DFT results

Formula, Case, Functional, Result
selenium–xenon neutral-atom pair in isolation, for the lowest-energy unrestricted determinant found, scalar-relativistic r2SCAN, expectation value of S² (2.2 Å apart) 0.00; expectation value of S² (2.4 Å apart) 0.00; expectation value of S² (2.6 Å apart) 0.00; expectation value of S² (2.8 Å apart) 2.01; expectation value of S² (3 Å apart) 2.01; expectation value of S² (3.25 Å apart) 2.01
gallium–arsenic neutral-atom pair in isolation, for the lowest-energy unrestricted determinant found, scalar-relativistic r2SCAN, expectation value of S² (0.25 Å apart) 2.00; expectation value of S² (0.3 Å apart) 0.00; expectation value of S² (0.35 Å apart) 0.00; expectation value of S² (0.4 Å apart) 0.00; expectation value of S² (0.45 Å apart) 6.00; expectation value of S² (0.5 Å apart) 2.01
an isolated pair of neutral Ga and Hg atoms, "lowest electronic state found, spin-unrestricted", scalar-relativistic r2SCAN, expectation value of S² (1.4 Å apart) 0.76; expectation value of S² (1.5 Å apart) 0.76; expectation value of S² (1.6 Å apart) 0.76; expectation value of S² (1.8 Å apart) 0.76; expectation value of S² (2 Å apart) 0.76; expectation value of S² (2.2 Å apart) 0.76
chromium–iron neutral-atom pair in isolation, for the lowest-energy unrestricted determinant found, scalar-relativistic r2SCAN, expectation value of S² (1.1 Å apart) 2.01; expectation value of S² (1.2 Å apart) 2.02; expectation value of S² (1.3 Å apart) 2.18; expectation value of S² (1.4 Å apart) 2.16; expectation value of S² (1.5 Å apart) 2.17; expectation value of S² (1.6 Å apart) 2.27
yttrium–lutetium neutral-atom pair in isolation, for the lowest-energy unrestricted determinant found, scalar-relativistic r2SCAN, expectation value of S² (1.4 Å apart) 6.01; expectation value of S² (1.5 Å apart) 6.01; expectation value of S² (1.6 Å apart) 6.02; expectation value of S² (1.8 Å apart) 6.01; expectation value of S² (2 Å apart) 0.00; expectation value of S² (2.2 Å apart) 6.09
phosphorus–calcium neutral-atom pair in isolation, for the lowest-energy unrestricted determinant found, scalar-relativistic r2SCAN, expectation value of S² (0.45 Å apart) 0.75; expectation value of S² (0.5 Å apart) 0.75; expectation value of S² (0.6 Å apart) 0.76; expectation value of S² (0.7 Å apart) 0.76; expectation value of S² (0.8 Å apart) 8.78; expectation value of S² (0.9 Å apart) 0.77
cobalt–silver neutral-atom pair in isolation, for the lowest-energy unrestricted determinant found, scalar-relativistic r2SCAN, expectation value of S² (1.3 Å apart) 2.02; expectation value of S² (1.4 Å apart) 2.04; expectation value of S² (1.5 Å apart) 2.03; expectation value of S² (1.6 Å apart) 2.02; expectation value of S² (1.8 Å apart) 2.02; expectation value of S² (2 Å apart) 2.03
an isolated pair of neutral Ti and V atoms, "lowest electronic state found, spin-unrestricted", scalar-relativistic r2SCAN, expectation value of S² (0.5 Å apart) 0.76; expectation value of S² (0.6 Å apart) 0.75; expectation value of S² (0.7 Å apart) 0.75; expectation value of S² (0.8 Å apart) 0.75; expectation value of S² (0.9 Å apart) 0.75; expectation value of S² (1 Å apart) 0.75
sodium–nickel neutral-atom pair in isolation, for the lowest-energy unrestricted determinant found, scalar-relativistic r2SCAN, expectation value of S² (1.6 Å apart) 0.76; expectation value of S² (1.8 Å apart) 0.76; expectation value of S² (2 Å apart) 0.76; expectation value of S² (2.2 Å apart) 0.77
zirconium–ruthenium neutral-atom pair in isolation, for the lowest-energy unrestricted determinant found, scalar-relativistic r2SCAN, expectation value of S² (0.7 Å apart) 2.01; expectation value of S² (0.8 Å apart) 0.26; expectation value of S² (0.9 Å apart) 0.00; expectation value of S² (1 Å apart) 0.00; expectation value of S² (1.1 Å apart) 0.00; expectation value of S² (1.2 Å apart) 0.18
calcium–vanadium neutral-atom pair in isolation, for the lowest-energy unrestricted determinant found, scalar-relativistic r2SCAN, expectation value of S² (0.5 Å apart) 0.75; expectation value of S² (0.6 Å apart) 0.75; expectation value of S² (0.7 Å apart) 0.75; expectation value of S² (0.8 Å apart) 0.75; expectation value of S² (0.9 Å apart) 0.76; expectation value of S² (1 Å apart) 3.75
helium–tin neutral-atom pair in isolation, for the lowest-energy unrestricted determinant found, scalar-relativistic r2SCAN, expectation value of S² (1.4 Å apart) 2.01; expectation value of S² (1.5 Å apart) 2.01; expectation value of S² (1.6 Å apart) 2.01; expectation value of S² (1.8 Å apart) 2.01; expectation value of S² (2 Å apart) 2.01; expectation value of S² (2.2 Å apart) 2.01
an isolated pair of neutral Be and C atoms, "lowest electronic state found, spin-unrestricted", scalar-relativistic r2SCAN, expectation value of S² (1.2 Å apart) 2.01; expectation value of S² (1.3 Å apart) 6.00; expectation value of S² (1.4 Å apart) 6.00
lithium–fluorine neutral-atom pair in isolation, for the lowest-energy unrestricted determinant found, scalar-relativistic r2SCAN, expectation value of S² (0.6 Å apart) 0.00; expectation value of S² (0.7 Å apart) 0.00; expectation value of S² (0.8 Å apart) 0.00; expectation value of S² (0.9 Å apart) 0.00; expectation value of S² (1 Å apart) 0.00; expectation value of S² (1.1 Å apart) 0.00
sodium–zirconium neutral-atom pair in isolation, for the lowest-energy unrestricted determinant found, scalar-relativistic r2SCAN, expectation value of S² (1.1 Å apart) 0.79; expectation value of S² (1.2 Å apart) 3.92; expectation value of S² (1.3 Å apart) 3.92; expectation value of S² (1.4 Å apart) 3.84; expectation value of S² (1.5 Å apart) 3.84; expectation value of S² (1.6 Å apart) 3.84
germanium–bromine neutral-atom pair in isolation, for the lowest-energy unrestricted determinant found, scalar-relativistic r2SCAN, expectation value of S² (0.6 Å apart) 3.76; expectation value of S² (0.7 Å apart) 0.78; expectation value of S² (0.8 Å apart) 0.77; expectation value of S² (0.9 Å apart) 0.76; expectation value of S² (1 Å apart) 0.76; expectation value of S² (1.1 Å apart) 0.76
nitrogen–barium neutral-atom pair in isolation, for the lowest-energy unrestricted determinant found, scalar-relativistic r2SCAN, expectation value of S² (1.8 Å apart) 0.76
an isolated pair of neutral Cl and Fe atoms, "lowest electronic state found, spin-unrestricted", scalar-relativistic r2SCAN, expectation value of S² (0.5 Å apart) 0.75; expectation value of S² (0.6 Å apart) 0.76; expectation value of S² (0.7 Å apart) 0.76; expectation value of S² (0.8 Å apart) 0.75; expectation value of S² (0.9 Å apart) 0.76; expectation value of S² (1 Å apart) 3.76
calcium–copper neutral-atom pair in isolation, for the lowest-energy unrestricted determinant found, scalar-relativistic r2SCAN, expectation value of S² (1.8 Å apart) 0.76; expectation value of S² (2 Å apart) 0.76; expectation value of S² (2.2 Å apart) 0.76
tin–iridium neutral-atom pair in isolation, for the lowest-energy unrestricted determinant found, scalar-relativistic r2SCAN, expectation value of S² (1.5 Å apart) 0.76; expectation value of S² (1.6 Å apart) 0.76; expectation value of S² (1.8 Å apart) 0.76; expectation value of S² (2 Å apart) 0.77; expectation value of S² (2.2 Å apart) 0.80
an isolated pair of neutral Mn and Hg atoms, "lowest electronic state found, spin-unrestricted", scalar-relativistic r2SCAN, expectation value of S² (1.3 Å apart) 8.76; expectation value of S² (1.4 Å apart) 8.76; expectation value of S² (1.5 Å apart) 15.76; expectation value of S² (1.6 Å apart) 9.25; expectation value of S² (1.8 Å apart) 9.11; expectation value of S² (2 Å apart) 9.08
free pair of neutral aluminum atoms, for the lowest-energy unrestricted determinant found, scalar-relativistic r2SCAN, expectation value of S² (0.35 Å apart) 0.36; expectation value of S² (0.4 Å apart) 0.60; expectation value of S² (0.45 Å apart) 0.62; expectation value of S² (0.5 Å apart) 0.00; expectation value of S² (0.6 Å apart) 0.00; expectation value of S² (0.7 Å apart) 2.02
fluorine–germanium neutral-atom pair in isolation, for the lowest-energy unrestricted determinant found, scalar-relativistic r2SCAN, expectation value of S² (0.45 Å apart) 0.75; expectation value of S² (0.5 Å apart) 3.75; expectation value of S² (0.6 Å apart) 3.75; expectation value of S² (0.7 Å apart) 3.75; expectation value of S² (0.8 Å apart) 0.76; expectation value of S² (0.9 Å apart) 0.76
an isolated pair of neutral Br and Cs atoms, "lowest electronic state found, spin-unrestricted", scalar-relativistic r2SCAN, expectation value of S² (0.7 Å apart) 2.00; expectation value of S² (0.8 Å apart) 2.00; expectation value of S² (0.9 Å apart) 2.00; expectation value of S² (1 Å apart) 2.00; expectation value of S² (1.1 Å apart) 2.00; expectation value of S² (1.2 Å apart) 2.00
an isolated pair of neutral S and Xe atoms, "lowest electronic state found, spin-unrestricted", scalar-relativistic r2SCAN, expectation value of S² (0.6 Å apart) 2.01; expectation value of S² (0.7 Å apart) 6.01; expectation value of S² (0.8 Å apart) 6.01; expectation value of S² (0.9 Å apart) 6.01; expectation value of S² (1 Å apart) 0.00; expectation value of S² (1.1 Å apart) 0.00
phosphorus–strontium neutral-atom pair in isolation, for the lowest-energy unrestricted determinant found, scalar-relativistic r2SCAN, expectation value of S² (0.2 Å apart) 0.75; expectation value of S² (0.25 Å apart) 0.75; expectation value of S² (0.3 Å apart) 0.75; expectation value of S² (0.35 Å apart) 0.75; expectation value of S² (0.4 Å apart) 0.75; expectation value of S² (0.45 Å apart) 0.75
sodium–krypton neutral-atom pair in isolation, for the lowest-energy unrestricted determinant found, scalar-relativistic r2SCAN, expectation value of S² (3 Å apart) 0.75; expectation value of S² (3.25 Å apart) 0.75; expectation value of S² (3.5 Å apart) 0.75
cobalt–cesium neutral-atom pair in isolation, for the lowest-energy unrestricted determinant found, scalar-relativistic r2SCAN, expectation value of S² (1.3 Å apart) 0.00; expectation value of S² (1.4 Å apart) 0.00; expectation value of S² (1.5 Å apart) 0.00; expectation value of S² (1.6 Å apart) 0.00; expectation value of S² (1.8 Å apart) 2.02; expectation value of S² (2 Å apart) 2.05
aluminum–tungsten neutral-atom pair in isolation, for the lowest-energy unrestricted determinant found, scalar-relativistic r2SCAN, expectation value of S² (0.6 Å apart) 0.81; expectation value of S² (0.7 Å apart) 0.78; expectation value of S² (0.8 Å apart) 0.87; expectation value of S² (0.9 Å apart) 0.77; expectation value of S² (1 Å apart) 0.77; expectation value of S² (1.1 Å apart) 3.77
an isolated pair of neutral Mg and Ga atoms, "lowest electronic state found, spin-unrestricted", scalar-relativistic r2SCAN, expectation value of S² (1.1 Å apart) 3.75; expectation value of S² (1.2 Å apart) 3.75; expectation value of S² (1.3 Å apart) 3.75; expectation value of S² (1.4 Å apart) 3.75; expectation value of S² (1.5 Å apart) 3.75; expectation value of S² (1.6 Å apart) 3.75
krypton–rhodium neutral-atom pair in isolation, for the lowest-energy unrestricted determinant found, scalar-relativistic r2SCAN, expectation value of S² (0.7 Å apart) 0.75; expectation value of S² (0.8 Å apart) 0.75; expectation value of S² (0.9 Å apart) 0.75; expectation value of S² (1 Å apart) 0.75; expectation value of S² (1.1 Å apart) 0.76; expectation value of S² (1.2 Å apart) 0.75
manganese–krypton neutral-atom pair in isolation, for the lowest-energy unrestricted determinant found, scalar-relativistic r2SCAN, expectation value of S² (0.6 Å apart) 0.76; expectation value of S² (0.7 Å apart) 0.76; expectation value of S² (0.8 Å apart) 0.76; expectation value of S² (0.9 Å apart) 0.76; expectation value of S² (1 Å apart) 3.76; expectation value of S² (1.1 Å apart) 3.76